DFT-LDA predicts that the (11-20) face of Si<sub>2</sub>CGe (P3m1, No. 156) (3.5 Å thin film) has an ionization energy of 4.97 eV. HSE06@PBE predicts that the (10-10) surface of Pb6S5Se (P-3m1) (3.6 Å film) has an ionization energy of 4.95 eV. HSE06@PBE predicts that the (11-20) face of ordered AgBr<sub>0.5</sub>I<sub>0.5</sub> (R3m, No. 160) (4.5 Å thin film) has an ionization energy of 6.32 eV. GGA-PBEsol gives the (10-10) face of NaSrAs (P-62m, No. 189) (6.7 Å thin film) an ionization energy of 2.96 eV. GGA-PBE gives the (11-20) face of ordered Ga<sub>0.5</sub>Al<sub>0.5</sub>Sb (R3m, No. 160) (4.3 Å thin film) an ionization energy of 4.80 eV. r²SCAN gives the (11-20) face of w-boron nitride (11.5 Å thin film) an ionization energy of 6.95 eV. GGA-PBEsol predicts that the (010) surface of MgZn3O4 (Cm) (6.5 Å film) has an ionization energy of 5.94 eV. GGA-PBE predicts that the (11-20) surface of MgSiN2 (R3m) (7.7 Å film) has an ionization energy of 4.82 eV. r²SCAN predicts that a free-standing 2D crystal of Bi<sub>4</sub>Sb<sub>2</sub>S<sub>9</sub> has an ionization energy of 6.08 eV. r²SCAN+D4 gives the (11-20) face of aluminum nitride (6.3 Å thin film) an ionization energy of 6.01 eV. When AlN (P63mc) is measured, the ionisation energy is 9.5 eV (air-exposed epitaxial film, unchanged after sputter and anneal, synchrotron ARUPS). revTPSS gives the (11-20) surface of SrCdF4 (R-3m) (7.9 Å film) an ionization energy of 6.66 eV. PBE0@PBE gives the (11-20) face of PbSnSSe (R3m, No. 160) (8.4 Å thin film) an ionization energy of 5.07 eV.